DFT results

Task: estimate the optB88-vdW//rev-vdW-DF2 result for CH2N* → CH2* + N* on Ru(10-15) (remark: not checked against measurements).
Answer: ΔE_r (each adsorbed species calculated separately) -0.31 eV

Task: estimate the RPBE//r2SCAN+rVV10 result for the reaction ZnEt2 → C4H9Zn* + H* (by C-H scission; ZnEt2 = diethylzinc) on bare (110) face of molybdenum (1.12 nm² supercell) (remark: not checked against measurements; other bonds change too).
Answer: ΔE_rxn (separated reactants → adsorbed products, surface annealed) -1.48 eV